DFT results

formula, symmetry, case, theory, remark, maximum zone-center phonon frequency (no LO-TO splitting) [1/cm]
FeGa2Si, P63/mmc, "(0001) biaxial strain, ε = -3.6%", r2SCAN, without LO-TO splitting, 461
HfAu2Zn, P4/mmm, -, MACE-MPA-0 (machine-learned potential), without LO-TO splitting, 140